DFT results

crystal; system; method; remark; ⁶⁹Ga principal hyperfine coupling constant (smallest in magnitude) [MHz]; gallium-69 hyperfine parameter along the principal axis of second-strongest coupling [MHz]; gallium-69 hyperfine parameter along the principal axis of strongest coupling [MHz]
gallium mononitride (GaN); V_Ga, charge 0, spin 3/2, about C3v symmetry, nucleus: Ga with 4 N at 1.92 to 1.96 Å, 1.92 Å from the atom with the most spin, mean of 6 alike; HSE06; the isotropic part lacks core polarization; -30.0; -30.8; -31.5